Calculated properties

| Compound | Symmetry | Method | G-modulus [GPa] | Elastic modulus (E) [GPa] |
|---|---|---|---|---|
| Be6Al6C3Se5S4 | P-4m2 | DFT-r2SCAN | 68 | 166 |
| InSnSbO6 | P42nm | DFT-r2SCAN | 92 | 240 |
| β-GaO(OH) | Pmn2_1 | r2SCAN+rVV10 | 106 | 261 |
| Mg2Ga4Sn | I4/mmm | DFT-r2SCAN | 21 | 56 |
| BaMo2O6 | Fm-3m | r2SCAN+rVV10 | 125 | 315 |
| K2PdC2 | P-3m1 | DFT-r2SCAN | 16 | 42 |
| delta-WO3 | - | DFT-r2SCAN | 44 | 97 |
| HgZnGeS4 | I-4 | r2SCAN+rVV10 | 21 | 55 |
| Ge7Te8 | Fm-3m | DFT-r2SCAN | 27 | 68 |
| KSe2 | Cmc2_1 | r2SCAN+rVV10 | 8 | 19 |
| Y4MnGa12 | Im-3m | DFT-r2SCAN | 55 | 134 |
| BAsO3 | Pna21 | DFT-r2SCAN | 9 | 21 |